## LiVO2(TeO3) in P212121, interstitial H, in the growth that favours it most
r2SCAN with HSE06 band edges results
formation energy with the Fermi level at midgap: 0.32 eV

## Ag2ZnSiSe4 in I-4, Zn on Ag's site, site 2a at 0 0 0, in the growth that favours it most
r2SCAN with HSE06 band edges results
formation energy with the Fermi level at midgap: 0.49 eV

## bismuth triselenide in C2/m, bromine substituting for selenium, site 4i at 0.43 0 0.14, in the growth that favours it most
r2SCAN+rVV10 with HSE06 band edges results
formation energy with the Fermi level at midgap: 0.27 eV

## Sr2CuO2Br in R-3m, N on O's site, in the growth that favours it most
r2SCAN with HSE06 band edges results
formation energy with the Fermi level at midgap: 3.59 eV